When Sr2LaAg (#99) is calculated with r2SCAN, the calculated band gap is 0.00 eV.
When Ac3I2O10 (#139) is calculated with HSE06, the calculated band gap is 0.40 eV.
When C4H12CuN2O4 (#14) is calculated with HSE06, the calculated band gap is 3.92 eV.
We ran HSE06 on ordered Ba0.5Ca0.5AuAs (#164) and found that its calculated band gap is 0.00 eV.
We ran r2SCAN on Ba2Au (#61) and found that its calculated band gap is 0.00 eV.
We ran r2SCAN on Sc2MgGa3 (#69) and found that its calculated band gap is 0.00 eV.
We ran r2SCAN on Nb3Rh2Ir (#123) and found that its calculated band gap is 0.00 eV.
We ran HSE06 on C13H12Br2N2OZn (#2) and found that its calculated band gap is 3.26 eV.
We ran HSE06 on CsYBe2Br8 (R-3) and found that its calculated band gap is 4.41 eV.
We ran HSE06 on Na3AlTe3 (#14) and found that its calculated band gap is 2.87 eV.
When ordered Rb0.5Li0.5NpSe2 (#63) is calculated with HSE06, the calculated band gap is 0.94 eV.
We ran HSE06 on Pb2B2S5 (P41212) and found that its calculated band gap is 2.39 eV.
When Ag6InBr12 (#148) is calculated with r²SCAN+rVV10, the calculated band gap is 0.00 eV.
When RbCuBr2F (#11) is calculated with HSE06, the calculated band gap is 2.27 eV.
We ran HSE06 on Rh4AuIn3 (#123) and found that its calculated band gap is 0.00 eV.
We ran r²SCAN+rVV10 on RbCaPS4 (P21/m) and found that its calculated band gap is 3.03 eV.